Compound, Symmetry, System, Method, Formation energy per atom [eV atom⁻¹]
Bi17Sc6InO36, "P1, no. 1", -, r2SCANh, -1.86
Y8Al7VO24, "P-1, no. 2", -, r2SCAN0, -3.69
As2Te2S, "P21/c, no. 14", -, r2SCAN+rVV10, -0.01
Cu54Ag18F, "P4mm, no. 99", no spin, r²SCAN, 0.04